HSE06 run on CoIr2Si2 [P-3m1, no. 164] finished: bulk modulus K = 251 GPa
r2SCAN run on AlGaNb2Zr2 [P4/nmm, no. 129], m/n superlattice, m = 2, n = 2 finished: heat of formation = -0.4 eV atom⁻¹
SevenNet-l3i5 (machine-learned potential) run on Au2Li2Ni [Pmmn, no. 59], m/n superlattice, m = 2, n = 2 finished: heat of formation = -0.2 eV atom⁻¹
PET-OMat-S (machine-learned potential) run on CoFe2Mn [P4/mmm, no. 123], m/n superlattice, m = 1, n = 1 finished: bulk modulus K = 196 GPa
rVV10 run on Te2Se, sheet, two layers, parallel, Te over Te (remark: doubtful: a label or description may not fit the structure that was computed) finished: theoretical band gap E_g = 0.4 eV
PET-OMat-S (machine-learned potential) run on CsGaKPb2Tl [Pmm2, no. 25], m/n superlattice, m = 1, n = 1 finished: Voigt–Reuss–Hill shear modulus = 6.69 GPa, VRH-averaged elastic modulus E = 17.41 GPa, highest zone-center phonon frequency of the computed cell = 106.9 cm⁻¹, Poisson's ratio from the Hill-averaged bulk and shear moduli = 0.301, v_L (polycrystal) = 1.962 km s⁻¹, transverse wave speed c_T in a polycrystalline solid = 1.047 km s⁻¹
MACE-MPA-0 (machine-learned potential) run on GeNi2Pd2Si [P4/mmm, no. 123], m/n superlattice, m = 2, n = 2 finished: bulk modulus K = 141 GPa
PBEsol run on Co4FeNb [F-43m, no. 216] finished: heat of formation = -0.1 eV atom⁻¹